We ran r²SCAN+D3(BJ) on Sr<sub>4</sub>O<sub>2</sub>I<sub>3</sub>Br in Cm, No. 8 (remark: doubtful: it includes the strain energy of another functional's geometry) and found that its E<sub>form</sub> is -2.64 eV/atom.

When Y5SbP4 in Immm (+6.75% shear strain between [010] and [001]) is calculated with r2SCAN meta-GGA, the lowest zone-centre optic mode frequency (negative when imaginary) is 76.12 cm-1.

We ran BEEF-vdW on Rh<sub>2</sub>PdZn<sub>3</sub> intermetallic in P4/mmm, No. 123 (at 12 GPa) and found that its volume is 13.3 Å³ per atom.

When AuPt<sub>2</sub>Zn intermetallic in I-4m2, No. 119 is calculated with r2SCAN meta-GGA, the near-Fermi-level density of states (DOS, window half-width ≈ 0.2 eV) is 0.525 states/eV per atom and the average band velocity magnitude at E<sub>F</sub> is 4.774 10⁵ m/s.

We ran r2SCAN meta-GGA on Sn4SiGe5 in Cm and found that its lowest zone-centre optic mode frequency (negative when imaginary) is 52.63 cm-1.

When high-temperature LaBO<sub>3</sub> is calculated with r2SCAN meta-GGA, the G<sub>H</sub> is 45.41 GPa, the modulus of elasticity (Hill average) is 119.8 GPa, the isotropic Poisson ratio (VRH) is 0.319, the speed of sound (longitudinal, polycrystalline) is 5.782 km/s and the isotropic aggregate V<sub>S</sub> is 2.979 km/s.

We ran GGA-PBEsol on ordered In<sub>0.2</sub>Al<sub>0.8</sub>Sb in Cm, No. 8 and found that its lowest zone-centre optic mode frequency (negative when imaginary) is 41.47 cm-1.

We ran HSE06 hybrid DFT on BaWO4 in I41/amd and found that its E<sub>form</sub> is -2.67 eV/atom. In experiments on BaWO4 (I41/a), the formation enthalpy is -1703 kJ/mol (298 K).

We ran MACE-MPA-0+D3(BJ) (machine-learned potential) on Cd<sub>2</sub>SnGeP<sub>4</sub> in I-4, No. 82 and found that its lowest zone-centre optic mode frequency (negative when imaginary) is 50.30 cm-1.

When HgZn<sub>3</sub>SeTe<sub>3</sub> in R3m, No. 160 (at 3 GPa) is calculated with PBEsol+D3(BJ), the lowest zone-centre optic mode frequency (negative when imaginary) is 12.23 cm-1.

When In<sub>2</sub>Ga<sub>2</sub>SeS<sub>3</sub> in Pm, No. 6 is calculated with HSE06 hybrid DFT, the E<sub>form</sub> is -0.55 eV/atom.

We ran HISS on the calcium gold ruthenium silicide CaAuRuSi<sub>2</sub> in I-4m2, No. 119 and found that its near-Fermi-level density of states (DOS, window half-width ≈ 0.2 eV) is 0.218 states/eV per atom, its G<sub>H</sub> is 91.70 GPa, its modulus of elasticity (Hill average) is 225.3 GPa, its elastic stiffness c11 is 245.9 GPa, its elastic stiffness c12 is 105.7 GPa and its elastic stiffness c13 is 74.68 GPa.

We ran GW (G0W0@HSE06) on MgHg2Te3 in Imm2 (at 4 GPa) and found that its calculated band-gap energy is 1.54 eV.

When ordered Ba₀.₅Sr₀.₅Rh₂GeAs in Amm2 is calculated with HISS, the volume is 20.3 Å³ per atom.

When ordered Cd<sub>0.75</sub>Zn<sub>0.25</sub>Se in I-42m, No. 121 is calculated with optPBE-vdW, the volume is 28.5 Å³ per atom.

When ordered Ge<sub>0.75</sub>Si<sub>0.25</sub> in P3m1, No. 156 (-2% biaxial strain in the (0001) plane) is calculated with Tersoff (force field), the volume is 21.3 Å³ per atom.